Computed values

Crystal & Space group & System & Method & Remark & Result \\
\hline
tetragonal ordered Hf$_{0.4}$Zr$_{0.6}$N & I4/mmm & - & HISS & - & average DOS within approximately ±0.2 eV of the Fermi level 0.268 states/eV per atom \\
Sc2HfZn6 & P6/mmm & (10-10) surface, 19.3 Å film & HISS & - & average DOS within approximately ±0.2 eV of the Fermi level 0.559 states/eV per atom \\
L12 CrPt3 & Pm-3m & (311) surface, 7.0 Å film & r²SCAN & - & average DOS within approximately ±0.2 eV of the Fermi level 1.065 states/eV per atom; electron spin polarization in an energy window around E$_F$ 38.34 %; largest on-site spin moment 3.483 μB \\
cubic MnCrVSi(110) & F$\bar{4}$3m & 4.0 Å slab & GGA-PBEsol & doubtful & average DOS within approximately ±0.2 eV of the Fermi level 0.932 states/eV per atom; electron spin polarization in an energy window around E$_F$ -2.06 %; largest on-site spin moment 1.897 μB \\
tetragonal AlPd$_2$LaMg(100) & P4/nmm & 8.5 Å slab & r²SCAN & - & average DOS within approximately ±0.2 eV of the Fermi level 0.599 states/eV per atom \\
monoclinic AlPt$_6$Y$_2$(001) & C2/m & 18.0 Å slab & GGA-PBEsol & - & average DOS within approximately ±0.2 eV of the Fermi level 0.458 states/eV per atom \\
tetragonal Ga$_2$ZnAuBa & I$\bar{4}$m2 & - & r²SCAN & - & average DOS within approximately ±0.2 eV of the Fermi level 0.567 states/eV per atom \\
monoclinic Nb$_3$Zr$_2$Hf$_2$N$_7$(001) & C2/m & 14.0 Å slab & r²SCAN+SOC & - & average DOS within approximately ±0.2 eV of the Fermi level 0.335 states/eV per atom \\
tetragonal CuAuCaGe$_2$(100) & I$\bar{4}$m2 & 4.2 Å slab & GGA-PBEsol & doubtful & average DOS within approximately ±0.2 eV of the Fermi level 0.438 states/eV per atom \\
monoclinic Sn$_2$Ti$_2$TaSe$_{10}$ & C2/m & isolated sheet, 2L & MS-PBEl & doubtful: the cells may differ in a second way, such as a distortion that only some of them made, so their differences needn't come from the stated change & average DOS within approximately ±0.2 eV of the Fermi level 0.287 states/eV per atom \\
CoCu4Al5 & C2/m & (100) surface, 20.0 Å film & r²SCAN & - & average DOS within approximately ±0.2 eV of the Fermi level 0.374 states/eV per atom \\
PdAuIn4 & P4/mmm & (101) surface, 7.4 Å film & GGA-PBEsol & - & average DOS within approximately ±0.2 eV of the Fermi level 0.407 states/eV per atom \\
orthorhombic Ni$_2$CoMo$_3$Si$_3$(100) & Imm2 & 7.4 Å slab & GGA-PBEsol & - & average DOS within approximately ±0.2 eV of the Fermi level 0.862 states/eV per atom \\
tetragonal Ir$_2$TaTi(110) & P4/mmm & 8.2 Å slab & r²SCAN & - & average DOS within approximately ±0.2 eV of the Fermi level 0.825 states/eV per atom \\
tetragonal Y$_4$AsTe$_3$(100) & I4/mmm & 9.0 Å slab & GGA-PBEsol & doubtful & average DOS within approximately ±0.2 eV of the Fermi level 0.434 states/eV per atom \\
YSc4 & I4/mmm & (110) surface, 7.0 Å film & r²SCAN & - & average DOS within approximately ±0.2 eV of the Fermi level 2.349 states/eV per atom \\
HfTaSi & - & (100) film, about 11 Å thick (on the ordered crystal's own axes) & GGA-PBEsol & - & average DOS within approximately ±0.2 eV of the Fermi level 0.720 states/eV per atom \\
trigonal Al$_4$CuAg & P3m1 & - & r²SCAN & doubtful & average DOS within approximately ±0.2 eV of the Fermi level 0.334 states/eV per atom \\
tetragonal Al$_2$Zn$_4$Ca(101) & I4/mmm & 8.2 Å slab & HSE & doubtful & average DOS within approximately ±0.2 eV of the Fermi level 0.378 states/eV per atom \\
tetragonal Sn$_5$AuP$_4$ & I4/mmm & - & r²SCAN & - & average DOS within approximately ±0.2 eV of the Fermi level 0.380 states/eV per atom; shear modulus (VRH average) 37.99 GPa; isotropic Young's modulus in the Voigt–Reuss–Hill (VRH) scheme 98.20 GPa; single-crystal elastic constant C11 131.8 GPa; single-crystal elastic constant C12 68.91 GPa; single-crystal elastic constant C13 35.52 GPa \\
tetragonal RhLaNP(100) & P4/nmm & 7.8 Å slab & mBEEF & - & average DOS within approximately ±0.2 eV of the Fermi level 0.547 states/eV per atom \\
tetragonal Rh$_3$Ru & I4/mmm & - & WC & - & average DOS within approximately ±0.2 eV of the Fermi level 1.235 states/eV per atom; mean Fermi speed 4.820 10⁵ m/s \\
hexagonal CaC$_{12}$ & P6/mmm & isolated sheet, layer number N = 1 & HSE06+D3(BJ) & - & average DOS within approximately ±0.2 eV of the Fermi level 0.151 states/eV per atom \\
monoclinic CuLa$_2$Si$_2$(010) & C2/m & 6.3 Å slab & HSE & - & average DOS within approximately ±0.2 eV of the Fermi level 0.482 states/eV per atom \\
monoclinic Ga$_2$Zn$_3$Ag$_2$(001) & C2/m & 19.6 Å slab & GGA-PBEsol & - & average DOS within approximately ±0.2 eV of the Fermi level 0.289 states/eV per atom \\
Y3Cu2 & Cmmm & (110) surface, 12.7 Å film & mBEEF & - & average DOS within approximately ±0.2 eV of the Fermi level 1.014 states/eV per atom \\
Y2RhNiAl & - & (100) film, about 8 Å thick (on the ordered crystal's own axes), with Ga for the outermost Al & BEEF-vdW & - & average DOS within approximately ±0.2 eV of the Fermi level 0.885 states/eV per atom \\
Ta2CrSe6 & C2/m & sheet, 2 layers & rVV10 & - & average DOS within approximately ±0.2 eV of the Fermi level 0.356 states/eV per atom; electron spin polarization in an energy window around E$_F$ -39.35 %; largest on-site spin moment 2.534 μB \\
La5PSb4 & I4/mmm & (110) surface, 12.7 Å film & r²SCAN+D4 & - & average DOS within approximately ±0.2 eV of the Fermi level 0.055 states/eV per atom \\
Sc4IrNi2 & R-3m & (0001) surface, 21.5 Å film & r²SCAN & - & average DOS within approximately ±0.2 eV of the Fermi level 0.464 states/eV per atom \\
(110) YMnAu$_4$ surface & P4/mmm, No. 123 & 10.0 Å thick film & DFT-LDA & - & average DOS within approximately ±0.2 eV of the Fermi level 0.528 states/eV per atom; electron spin polarization in an energy window around E$_F$ -24.12 %; largest on-site spin moment 4.116 μB \\
GeSiC & I41md & - & vdW-DF2 & - & average DOS within approximately ±0.2 eV of the Fermi level 0.088 states/eV per atom \\